According to HSE06 (partly with r²SCAN force constants) + T-matrix and Boltzmann transport, substitutional Sc on the Ga site in monoclinic gallium(III) oxide (RTA solution at 300 K for 1 × 10²⁰ charge-neutral defects per cm³ on octahedral gallium sites) (remark: the same calculation in r2SCAN missed its lab check) has a frequency at which the cumulative κ_L reaches 50% of its total of 2.2 THz and a phonon mean free path at 50% cumulative thermal conductivity of 75 nm.
According to HSE06 (partly with r²SCAN force constants) + T-matrix and Boltzmann transport, Br on O's site in alpha-Al2O3 (R-3c) (charge +1, no free-carrier scattering, 1e20 defects/cm³, 300 K, relaxation-time approximation) (remark: the same calculation in r2SCAN missed its lab check on dopants that give free carriers; the defect's scattering is probably a little low) has a frequency at which the cumulative κ_L reaches 50% of its total of 4.2 THz and a phonon mean free path at 50% cumulative thermal conductivity of 46 nm.
At the HSE06 (partly with r²SCAN force constants) + T-matrix and Boltzmann transport level, substitutional Mn on the C site in 4H-silicon carbide (polytype 4H, k site, charge state +2, 3 unpaired e⁻, off-site Mn_i-V_C-like configuration, carrier scattering excluded, N_def = 1E20/cm³, 300 K, single-mode RTA) (remark: the same calculation in r2SCAN missed its lab check on dopants that give free carriers; the defect's scattering is probably a little low; leaves out scattering by the defect's spin or reorientation; from a small supercell, whose images affect the defect strongly) shows a frequency at which the cumulative κ_L reaches 50% of its total of 2.1 THz and a phonon mean free path at 50% cumulative thermal conductivity of 2400 nm.
At the r²SCAN + T-matrix and Boltzmann transport level, Fe on In's site in ZnInGaO4 (R3m) (ordered model, charge +2, 3 unpaired electrons, no free-carrier scattering, 1e20 defects/cm³, 300 K, relaxation-time approximation) (remark: this method missed its lab check on dopants that give free carriers; the defect's scattering is probably a little low; leaves out scattering by the defect's spin or reorientation; the change in the bonds probably reaches beyond the atoms calculated; the real, disordered material conducts heat much less well) shows a frequency at which the cumulative κ_L reaches 50% of its total of 1.4 THz and a phonon mean free path at 50% cumulative thermal conductivity of 270 nm.
According to PBEsol (partly with r²SCAN force constants) + T-matrix and Boltzmann transport, interstitial B in zinc-blende GeSi (F-43m) (ordered model, charge +1, no free-carrier scattering, 1e20 defects/cm³, 300 K, relaxation-time approximation) (remark: the same calculation in r2SCAN missed its lab check on dopants that give free carriers; from a small supercell, whose images affect the defect strongly; the real, disordered material conducts heat much less well) has a frequency at which the cumulative κ_L reaches 50% of its total of 1.6 THz and a phonon mean free path at 50% cumulative thermal conductivity of 1100 nm.
According to PBEsol (partly with r²SCAN force constants) + T-matrix and Boltzmann transport, an interstitial N atom in B1 magnesium oxide (q = -1, defect density 1×10²⁰ cm⁻³, RTA at 300 K, without phonon-carrier scattering) (remark: the same calculation in r2SCAN missed its lab check on dopants that give free carriers; the defect's scattering is probably a little low; rough, as an atom is too loosely held to be harmonic) has a frequency at which the cumulative κ_L reaches 50% of its total of 7.1 THz and a phonon mean free path at 50% cumulative thermal conductivity of 19 nm.
According to r²SCAN + T-matrix and Boltzmann transport, Ta at a substitutional site in diamond cubic silicon (RTA solution at 300 K, charge-neutral centers with 1 unpaired electron, N_def = 1×10^20 cm^-3) (remark: this method missed its lab check; leaves out scattering by the defect's spin or reorientation; rough, as its electronic state depends on the k-points; sensitive to a small gap between the defect's levels) has a frequency at which the cumulative κ_L reaches 50% of its total of 3.6 THz and a phonon mean free path at 50% cumulative thermal conductivity of 68 nm.
At the r²SCAN + T-matrix and Boltzmann transport level, substitutional Mg on the Be site in wurtzite beryllium oxide (#186) (charge state 0, defect concentration 1×10²⁰ cm⁻³, T = 300 K, within the RTA) (remark: this method missed its lab check) shows a frequency at which the cumulative κ_L reaches 50% of its total of 10 THz and a phonon mean free path at 50% cumulative thermal conductivity of 54 nm.
At the r²SCAN + T-matrix and Boltzmann transport level, C on N's site in BN (F-43m) (charge -1, no free-carrier scattering, 1e20 defects/cm³, 300 K, relaxation-time approximation) (remark: this method missed its lab check on dopants that give free carriers; the defect's scattering is probably a little low) shows a frequency at which the cumulative κ_L reaches 50% of its total of 11 THz and a phonon mean free path at 50% cumulative thermal conductivity of 280 nm.
At the r²SCAN + T-matrix and Boltzmann transport level, Co on Ga's site in zinc-blende GaAs (F-43m) (charge -1, 3 unpaired electrons, no free-carrier scattering, 1e20 defects/cm³, 300 K, relaxation-time approximation) (remark: this method missed its lab check on dopants that give free carriers; the defect's scattering is probably a little low; leaves out scattering by the defect's spin or reorientation; the change in the bonds probably reaches beyond the atoms calculated) shows a frequency at which the cumulative κ_L reaches 50% of its total of 1.7 THz and a phonon mean free path at 50% cumulative thermal conductivity of 170 nm.
At the r²SCAN + T-matrix and Boltzmann transport level, substitutional C on the P site in cubic gallium phosphide (q = -1, defect density 1×10²⁰ cm⁻³, RTA at 300 K, without phonon-carrier scattering) (remark: this method missed its lab check on dopants that give free carriers; the defect's scattering is probably a little low) shows a frequency at which the cumulative κ_L reaches 50% of its total of 1.9 THz and a phonon mean free path at 50% cumulative thermal conductivity of 780 nm.
According to PBEsol (partly with r²SCAN force constants) + T-matrix and Boltzmann transport, Au at a substitutional site in carbon (C) (#227) (defect conc. 1E20/cm³, zero charge, 3 unpaired e⁻, temp. 300 K, relaxation-time approx.) (remark: the same calculation in r2SCAN missed its lab check; leaves out scattering by the defect's spin or reorientation; from a small supercell, whose images affect the defect strongly) has a frequency at which the cumulative κ_L reaches 50% of its total of 13 THz and a phonon mean free path at 50% cumulative thermal conductivity of 140 nm.
At the HSE06 (partly with r²SCAN force constants) + T-matrix and Boltzmann transport level, S on O's site in monoclinic HfO2 (P21/c) (threefold O site, neutral, S relaxed off the site, 1e20 defects/cm³, 300 K, relaxation-time approximation) (remark: the same calculation in r2SCAN missed its lab check; the host's anharmonic force constants fit less well than usual) shows a frequency at which the cumulative κ_L reaches 50% of its total of 2.1 THz and a phonon mean free path at 50% cumulative thermal conductivity of 41 nm.
At the PBEsol (partly with r²SCAN force constants) + T-matrix and Boltzmann transport level, an interstitial Cu atom in cubic indium phosphide (#216) (q = +1, defect density 1×10²⁰ cm⁻³, RTA at 300 K, without phonon-carrier scattering) (remark: the same calculation in r2SCAN missed its lab check on dopants that give free carriers; the defect's scattering is probably a little low; rough, as an atom is too loosely held to be harmonic) shows a frequency at which the cumulative κ_L reaches 50% of its total of 1.2 THz and a phonon mean free path at 50% cumulative thermal conductivity of 260 nm.
At the HSE06 (partly with r²SCAN force constants) + T-matrix and Boltzmann transport level, Br on N's site in wurtzite AlN (P63mc) (charge +2, no free-carrier scattering, 1e20 defects/cm³, 300 K, relaxation-time approximation) (remark: the same calculation in r2SCAN missed its lab check on dopants that give free carriers; the defect's scattering is probably a little low) shows a frequency at which the cumulative κ_L reaches 50% of its total of 2.9 THz and a phonon mean free path at 50% cumulative thermal conductivity of 440 nm.